crystal  symmetry  functional  formation energy [eV per atom]
FeRh2O4  #141  r2SCAN+U  -1.15
TiCoRuGa  #216  r²SCAN  -0.60
MgHg2Cd8ReS12  P1  r2SCAN+rVV10  -0.58
PdTiCl6  #5  r²SCAN  -1.37
TcTe7S4O28  #1  r2SCAN+rVV10  -1.29
Ni21Ga2B6  #225  r²SCAN  -0.29
Mg2ZnBeTe4  #82  HSE  -0.78
Ba4ThHf3O12  #128  HSE  -3.41